[ωB97M-V//r2SCAN+rVV10] a-Si3N4 with 4.3 NH2/nm² and 4.3 NH/nm², reaction [C5HF6O2]* + HfCl4 → Cl* + [C5HF6O2]HfCl3 at a full inhibitor layer of hexafluoroacetylacetone (enol) (bound by Hhfac + NH2* → C5HO2F6* + NH3; 1.7 per nm²), less one molecule per cell,, slab cell with a surface area of 1.16 nm² (remark: not checked against measurements; its edge-sharing tetrahedra may be unusually reactive; one patch of a glass that a learned potential made; other bonds change too; the slab has a lower form): reaction energy before product desorption, relative to the separated reactants = -1.42 eV, energy of the separated products relative to the separated reactants = 0.05 eV
[ωB97M-V without VV10//ωB97X-D3(BJ)] gaseous SnH2(tBu), name: (tert-butyl)dihydridotin (remark: not checked against measurements): mean static electronic polarizability volume α′ = 14.8 Å^3